First-principles data

CHCHC(CC)CHCHCC on the (0001) surface of ruthenium was studied in rev-vdW-DF2, where its shortest adsorbate-to-substrate C–Ru bond distance equals 2.01 Å and its maximum C-C bond length within the adsorbate equals 1.48 Å.